NbMo₂TaS₈ (P6̄m2), under 1 GPa pressure
functional: r2SCAN+D3(BJ)
volume: 18.3 Å³/atom

WReS₂Se₂ (P6̄m2), +2.25% (0001) biaxial strain
functional: rev-vdW-DF2
volume: 19.3 Å³/atom

LiAlS2 (Pmmm)
functional: PET-OMAD-S (machine-learned potential)
volume: 20.8 Å³/atom

GaAl₂BN₄ (Ama2)
functional: DFT (PBE)
volume: 9.6 Å³/atom